DFT results

Task: estimate the r²SCAN result for a Ga atom (neighbours O at 1.79, 1.89, 1.94, 2.06 and 2.11 Å; nearest metal Ga at 2.97 Å; 2.51 Å from the defect) at interstitial H (charge +1; as a hydroxyl; nearest metals Ga at 2.5 Å, Ga at 2.6 Å, Ga at 2.7 Å, In at 2.8 Å and Zn at 2.8 Å) in amorphous InGaZnO4 (cooled at 270 K/ps) (remark: not checked against measurements; a learned potential made the glass; without the cell's charged background, about 0.2 eV higher per unit of positive charge; with the core hole its sign may differ).
Answer: initial-state Ga 1s binding-energy shift (relative to its element's mean in the defect-free film) 0.29 eV and initial-state Ga 1s binding-energy shift (relative to the same atom without the defect) 0.38 eV